DFT results

With LAK, we obtain for CoNiCu [#156] a density of states within about 0.2 eV of the Fermi level of 0.689 states/eV per atom, a mean Fermi velocity of 4.134 10⁵ m/s, a spin polarisation near the Fermi level of -62.40 % and a largest spin moment on one atom of 2.032 μB.